{"formula": "LiZnAsO4", "sg": "I-4", "xc": "AM05", "lowest optical phonon frequency at Γ (imaginary shown as negative) [cm⁻¹]": 154.6}
{"formula": "K2H6SiO6", "sg": "R-3", "xc": "MACE-MPA-0 (machine-learned potential)", "lowest optical phonon frequency at Γ (imaginary shown as negative) [cm⁻¹]": 91.35}
{"formula": "RbCrSe₂", "sg": "I4̄m2", "xc": "PBEsol", "lowest optical phonon frequency at Γ (imaginary shown as negative) [cm⁻¹]": 75.21}
{"formula": "Cu₂AlBSe₄", "sg": "I4̄", "xc": "PET-MAD-S 1.6 (machine-learned potential)", "lowest optical phonon frequency at Γ (imaginary shown as negative) [cm⁻¹]": 68.68}
{"formula": "GeBiF₅", "sg": "C2/c", "case": "with the lattice vectors of SnBiF₅", "xc": "r²SCAN", "remark": "doubtful: it relaxed to a cell whose proportions differ from the given one's by over 8%", "lowest optical phonon frequency at Γ (imaginary shown as negative) [cm⁻¹]": -208.7, "average high-frequency dielectric constant": 2.786, "orientationally averaged refractive index in the long-wavelength limit": 1.669}
{"formula": "Ga3AlAs2Sb2", "sg": "R3m", "case": "+2% uniaxial strain along [1-100], other dimensions held", "xc": "r²SCAN", "lowest optical phonon frequency at Γ (imaginary shown as negative) [cm⁻¹]": 42.43}
{"formula": "Ti2MoSi", "sg": "P42/mmc", "xc": "PET-OMAD-S (machine-learned potential)", "lowest optical phonon frequency at Γ (imaginary shown as negative) [cm⁻¹]": 169.8}
{"formula": "Ba₃SrAg₄Se₆", "sg": "Cm", "case": "-1.5% biaxial strain in (100), no Poisson relaxation", "xc": "PBEsol", "lowest optical phonon frequency at Γ (imaginary shown as negative) [cm⁻¹]": 40.89}